| compound | symmetry | system | method | remark | result |
|---|---|---|---|---|---|
| monoclinic InGaO₃ (indium gallium oxide) | Cm, #8 | (001) in-plane biaxial strain of +3.6%, no out-of-plane cell relaxation | PBEsol | - | E(ε) − E(0) 23.34 meV per atom; direction-averaged in-plane stress σip (positive for tension) 8.712 GPa |
| hexagonal Ge2Sb2Te5 | P-3m1 | -0.8% biaxial strain in the (0001) plane | rVV10 | - | E(ε) − E(0) 0.953 meV per atom; direction-averaged in-plane stress σip (positive for tension) -0.614 GPa |
| monoclinic B1 Rb1 Se3 | P2₁/c, #14 | +1.6% (100) biaxial strain | PET-OMAD-S (machine-learned potential) | - | E(ε) − E(0) 1.746 meV per atom; direction-averaged in-plane stress σip (positive for tension) 0.634 GPa |
| orthorhombic NbVO₅ (niobium vanadium oxide) | Pmn2₁, #31 | uniaxially strained by -2% along [010] | r²SCAN | doubtful | E(ε) − E(0) 2.675 meV per atom |
| HfNb2VC4 | R3m | +1% biaxial strain in the (0001) plane | MACE-MPA-0 (machine-learned potential) | - | E(ε) − E(0) 3.654 meV per atom; direction-averaged in-plane stress σip (positive for tension) 5.220 GPa |
| tetragonal Co-Ni-Al compound Co₄NiAl₅ | P4/m, #83 | (001) in-plane biaxial strain of -3.6%, no out-of-plane cell relaxation | MEAM (force field) | - | E(ε) − E(0) 39.72 meV per atom; direction-averaged in-plane stress σip (positive for tension) -16.70 GPa |
| tetragonal BaCaTi₂O₆ (barium calcium titanium oxide) | P4/mmm, #123 | (001) in-plane biaxial strain of +4.5%, no out-of-plane cell relaxation | PET-MAD-S 1.6 (machine-learned potential) | - | E(ε) − E(0) 56.87 meV per atom; direction-averaged in-plane stress σip (positive for tension) 14.99 GPa |
| Fe3CoPdNi7 | Pmm2 | +0.75% biaxial strain in the (001) plane | EAM (force field) | - | E(ε) − E(0) 0.512 meV per atom; direction-averaged in-plane stress σip (positive for tension) 0.927 GPa |
| monoclinic Mg-Mn-Co-Ag compound MgMnCo₂Ag₂ | P2₁/m, #11 | uniaxially strained by -1.5% along [001] | SevenNet-l3i5 (machine-learned potential) | - | E(ε) − E(0) 1.218 meV per atom; applied uniaxial stress (σ > 0 for tension) -1.752 GPa |
| α-PbF₂ | - | -1% (010) biaxial strain | SevenNet-0 (machine-learned potential) | - | E(ε) − E(0) 0.690 meV per atom; direction-averaged in-plane stress σip (positive for tension) -0.684 GPa |
| WMo3Se8 | Pmm2 | +2.25% uniaxial strain along [100] | rev-vdW-DF2 | - | E(ε) − E(0) 4.951 meV per atom; applied uniaxial stress (σ > 0 for tension) 3.446 GPa |
| rhombohedral Pb3 S8 Si1 | R3̄m, #166 | -0.8% (0001) biaxial strain | PET-MAD-S 1.6 (machine-learned potential) | - | E(ε) − E(0) 0.722 meV per atom; direction-averaged in-plane stress σip (positive for tension) -0.570 GPa |
| monoclinic Cd4 Mg3 Se1 Te6 | Cm, #8 | -2% (001) biaxial strain | PET-OMat-S (machine-learned potential) | - | E(ε) − E(0) 4.150 meV per atom; direction-averaged in-plane stress σip (positive for tension) -0.972 GPa |
| orthorhombic Mn-Fe-Co compound Mn₂FeCo | Pmm2, #25 | uniaxially strained by -1% along [001] | MACE-MPA-0 (machine-learned potential) | - | E(ε) − E(0) 0.935 meV per atom; applied uniaxial stress (σ > 0 for tension) -2.841 GPa |
| GaN (gallium nitride) | - | (0001) in-plane biaxial strain of +1%, no out-of-plane cell relaxation | PBEsol+D3(BJ) | - | E(ε) − E(0) 3.201 meV per atom; direction-averaged in-plane stress σip (positive for tension) 4.492 GPa |
| orthorhombic In8 S1 Se1 Te6 | Cmm2, #35 | uniaxially strained by +1.5% along [010] | PET-OMat-S (machine-learned potential) | - | E(ε) − E(0) 0.599 meV per atom; applied uniaxial stress (σ > 0 for tension) 0.380 GPa |
| Sb2TaNbS8 | - | sheet, +0.5% biaxial strain in its plane | PBE | - | E(ε) − E(0) 0.555 meV per atom; mean normal membrane stress (tension positive) 0.444 N/m |
| monoclinic Pb4 S2 Se1 Te1 | P2/m, #10 | -1% (001) biaxial strain | PET-MAD-S 1.6 (machine-learned potential) | - | E(ε) − E(0) 1.150 meV per atom; direction-averaged in-plane stress σip (positive for tension) -0.616 GPa |
| trigonal Al2 Ga6 Se7 Te1 | P3m1, #156 | +1% (101̄0) biaxial strain | SevenNet-l3i5+D3(BJ) (machine-learned potential) | - | E(ε) − E(0) 0.768 meV per atom; direction-averaged in-plane stress σip (positive for tension) 0.470 GPa |
| rhombohedral Cl1 Cs1 O3 | R3m, #160 | +1.5% (112̄0) biaxial strain | PBE | - | E(ε) − E(0) 0.176 meV per atom; direction-averaged in-plane stress σip (positive for tension) 0.273 GPa |
| orthorhombic Al1 As1 Ga2 Sb2 | Imm2, #44 | -3% (001) biaxial strain | MS2 | - | E(ε) − E(0) 17.74 meV per atom; direction-averaged in-plane stress σip (positive for tension) -3.802 GPa |
| tetragonal Rh-Cu-Al compound RhCuAl₂ | P4/mmm, #123 | +1% (001) biaxial strain | PET-OMAD-S (machine-learned potential) | - | E(ε) − E(0) 0.948 meV per atom; direction-averaged in-plane stress σip (positive for tension) 1.150 GPa |
| hexagonal Hf-Mn compound HfMn₂ | P6₃/mmc, #194 | +2% (112̄0) biaxial strain | PET-MAD-S 1.6 (machine-learned potential) | - | E(ε) − E(0) 6.275 meV per atom; direction-averaged in-plane stress σip (positive for tension) 3.942 GPa |
| monoclinic In₂Ga₃AlAs₆ (indium gallium aluminum arsenide) | Cm, #8 | (001) in-plane biaxial strain of +1.5%, no out-of-plane cell relaxation | PBEsol | doubtful | E(ε) − E(0) 4.907 meV per atom |